the surface reaction H2O(ads) + I(ads) → HI(ads) + OH(ads) on Ni/Si-terminated NiSi(111) was studied in rev-vdW-DF2 (remark: not checked against measurements), where its ΔE_r (each adsorbed species calculated separately) equals 0.49 eV.
Within HSE06 on r2SCAN geometries, a Ga atom (bonded to 5 O at 1.87 to 2.12 Å) in In-Ga-Zn oxide (amorphous, 3:2:1 metal atomic ratio) (defect-free, quenched sample 1) (remark: such values missed their lab check; a learned potential made the glass) is found to have a C_Q (e²qQ/h) of ⁷¹Ga of -15.1 MHz.